According to DFT-r2SCAN, a neutral Al vacancy in SrAg2Al3 (space group P6/mmm) (calculated in a cell of 36 atoms) has a density of states within about 0.4 eV of the Fermi level of 0.311 states/eV per atom. According to DFT-PBEsol, CsY2Br7 (space group Cmmm) has an energy of formation of -2.0 eV per atom. At the v2-sregTM level, a neutral N vacancy (site 1 of 3) in ZrNb2N3 (space group P-6m2) (48-atom cell) shows a density of states within about 0.4 eV of the Fermi level of 0.335 states/eV per atom. According to DFT-r2SCAN, a Ti2Ni3Si4(11-20) slab (space group P-3m1) (3.8 Å thick) has a mean distance to the nearest neighbour of 2.272 Å, a distance between the film's outermost nuclei of 2.012 Å and a shortest distance between two atoms of 2.241 Å. According to DFT-HSE06, the (110) surface plane of holmium phosphate (HoPO4) (space group I41/amd) (4.9 Å thick) has a calculated band gap of 5.9 eV. According to DFT-HSE06, a neutral O vacancy in LaY2InO (space group P4/mmm) (30-atom cell) has a density of states within about 0.4 eV of the Fermi level of 0.562 states/eV per atom. According to MS-B86bl, a Zr3CoNi2Al3(10-10) slab (space group P-62m) (17.6 Å thick) has a density of states within about 0.2 eV of the Fermi level of 0.759 states/eV per atom. At the PBEsol+SOC level, Pu4SeS3 (space group Pm-3m) shows a net moment of 2.5 μB per atom. According to GAM, Ni5Pt3Pd6Al2 (space group C2) has a spin polarisation near the Fermi level of -51.97 % and a largest spin moment on one atom of 0.772 μB. At the AM05 level, the (11-20) surface of Pb4SnSe4Te (space group R-3m) (8.7 Å film) shows an electron affinity of 3.5 eV. According to r2SCAN+D3(BJ), Zn substituting for Cu in CaCu2Si (space group P63/mmc) (1 in 16) has a substitution energy of 0.2 eV. At the PET-OMat-S (machine-learned potential) level, ordered Hg2NI0.25Cl0.75 (space group P-3m1) shows a volume of 28 Å³ per atom. According to PET-OMat-S (machine-learned potential), a Sb atom occupying a Se lattice site in Ba5Bi2OSe (space group P4/mmm) (site fraction 1/4) has a substitution energy of 1.9 eV. According to MACE-MPA-0 (machine-learned potential), a Cd atom occupying a Zn lattice site in RbZnInAs2 (space group C2/m) (site fraction 1/6) has a substitution energy of 0.2 eV. According to mBEEF, Pd substituting for Mg in MgO (space group Fm-3m) (1 in 27) has a calculated gap between filled and empty levels of 1.758 eV. According to DFT (LDA), a Ga atom occupying a Sn lattice site in NpIrSn (space group P-62m) (dopant: Ga, 16.7%) has a density of states within about 0.4 eV of the Fermi level of 2.150 states/eV per atom, a spin polarisation near the Fermi level of 79.97 %, a net spin moment of the cell of 19.28 μB and a largest spin moment on one atom of 3.077 μB.